Br3 Gd5 O10 Se2 (C2/m), In incorporated on the Se sublattice, sublattice concentration 1/4
functional: r²SCAN
substitutional energy: 0.34 eV

stannite copper cadmium germanium selenide (I-42m), Al incorporated on the Ge sublattice, sublattice concentration 1/4
functional: r²SCAN
substitutional energy: -1.60 eV

As2 In4 P1 Sb1 (I-4), Si incorporated on the As sublattice (site 2 of 2), sublattice concentration 1/8
functional: HSE06
substitutional energy: 1.93 eV

beta-Ti3Au, As incorporated on the Au sublattice, sublattice concentration 1/8
functional: MACE-MPA-0 (machine-learned potential)
substitutional energy: -0.89 eV

Cd4 Mg1 Se1 Te4 (Cm), As incorporated on the Te sublattice (site 3 of 4), sublattice concentration 1/12
functional: PBEsol
substitutional energy: 1.75 eV

Al3 Ca4 Si1 (Pmm2), Ga incorporated on the Si sublattice, sublattice concentration 1/4
functional: HSE06
substitutional energy: 0.17 eV

B4 Co4 Mg1 Sc1 (P4/mmm), Zn incorporated on the Mg sublattice, sublattice concentration 1/4
functional: HSE06
substitutional energy: 0.67 eV

orthorhombic dicadmium stannate, Li incorporated on the Cd sublattice, sublattice concentration 1/8
functional: r2SCAN+rVV10
substitutional energy: 0.63 eV

BaPd6Sb4 (P-6m2), Bi substituting for Sb (9-fold site), 1 in 12
functional: OFR2
remark: doubtful: it includes the strain energy of another functional's geometry
substitutional energy: 0.61 eV

ZrSn2Se6 (P-3m1), Cl substituting for Se (site 3 of 3), 1 in 24
functional: r2SCAN+rVV10
remark: doubtful: it includes the strain energy of another functional's geometry
substitutional energy: -0.67 eV

Mn4 Ru1 W1 (F-43m), Mo incorporated on the W sublattice, sublattice concentration 1/4
functional: MACE-MPA-0 (machine-learned potential)
substitutional energy: 0.01 eV

Ge2 O8 Ti1 Zr1 (P2), Pd incorporated on the Ge sublattice (site 1 of 2), sublattice concentration 1/4
functional: PET-OMat-S (machine-learned potential)
substitutional energy: 4.01 eV

Cd2 Se1 Te3 Zn2 (P3m1), Sb incorporated on the Te sublattice (site 2 of 3), sublattice concentration 1/12
functional: HSE06
remark: doubtful: it includes the strain energy of another functional's geometry
substitutional energy: 1.78 eV

Al8 Ca1 Mg3 (P3m1), Sn incorporated on the Al sublattice (site 4 of 4), sublattice concentration 1/24
functional: HSE06
remark: doubtful: it includes the strain energy of another functional's geometry
substitutional energy: 0.28 eV

Cu2HfAs2 (P-3m1), Si substituting for As, 1 in 18
functional: PBEsol
substitutional energy: 0.22 eV

As1 P2 Ta3 (P-6m2), S incorporated on the P sublattice, sublattice concentration 1/8
functional: SOGGA
substitutional energy: -0.20 eV

Rh3 W1 (P6_3/mmc), vanadium incorporated on the W sublattice, sublattice concentration 1/6
functional: PET-OMat-S (machine-learned potential)
substitutional energy: -0.43 eV

LaAl3Ge2 (P63/mmc), Zn substituting for Al (7-fold site), 1 in 18
functional: r²SCAN
substitutional energy: -0.03 eV

Al1 Ga1 N5 Sc3 (R3m), P incorporated on the N sublattice (site 4 of 5), sublattice concentration 1/20
functional: SevenNet-0 (machine-learned potential)
substitutional energy: 2.73 eV

Ag5 Au1 Zn6 (Cmmm), Al incorporated on the Zn sublattice (next to 6 Ag and 2 Au), sublattice concentration 1/18
functional: r²SCAN
substitutional energy: -0.12 eV

Ag2 Si1 Sr1 Te4 (I222), Sb incorporated on the Si sublattice, sublattice concentration 1/4
functional: vdW-DF3-opt2
remark: doubtful: it includes the strain energy of another functional's geometry
substitutional energy: 0.97 eV

Ca1 Se4 Y2 (P2/m), I incorporated on the Se sublattice (5-fold site), sublattice concentration 1/16
functional: r²SCAN
substitutional energy: 1.48 eV

YAg8Al4 (C2/m), Li substituting for Ag (12-fold site), 1 in 16
functional: GAM
remark: doubtful: it includes the strain energy of another functional's geometry
substitutional energy: 0.14 eV

Nb3B2 (P4/mbm), Sn substituting for Nb (6-fold site), 1 in 18
functional: r2SCAN+SOC
remark: doubtful: it includes the strain energy of another functional's geometry
substitutional energy: 4.21 eV

Ru5 Y1 Zr4 (P4/mmm), Hf incorporated on the Y sublattice, sublattice concentration 1/4
functional: rev-vdW-DF2
remark: doubtful: it includes the strain energy of another functional's geometry
substitutional energy: -0.67 eV

Al1 In2 N3 (R3), C incorporated on the N sublattice (site 2 of 4), sublattice concentration 1/24
functional: r2SCAN+D4
substitutional energy: 3.91 eV

Hf3Ta2NbC6 (P-1), P substituting for C (next to 3 Hf, 2 Nb and 1 Ta), 1 in 12
functional: PET-OMat-S (machine-learned potential)
substitutional energy: 1.27 eV

Cu2 Mn1 Se4 Si1 (I-42m), B incorporated on the Si sublattice, sublattice concentration 1/4
functional: PBEsol
substitutional energy: 0.90 eV

copper aluminium ditelluride (I-42d), Mn incorporated on the Al sublattice, sublattice concentration 1/10
functional: HSE06
remark: doubtful
substitutional energy: 0.61 eV

A15 V3Ni, In incorporated on the Ni sublattice, sublattice concentration 1/8
functional: r2SCAN+rVV10
substitutional energy: 1.63 eV

Co1 Ge2 Ir1 V2 (Pm), W incorporated on the vanadium sublattice (site 2 of 8), sublattice concentration 1/16
functional: r2SCAN+SOC
remark: doubtful: it includes the strain energy of another functional's geometry
substitutional energy: 1.40 eV

zirconium monotelluride, Br incorporated on the Te sublattice in a sheet, sublattice concentration 1/18
functional: SG4
remark: doubtful: it includes the strain energy of another functional's geometry
substitutional energy: 0.58 eV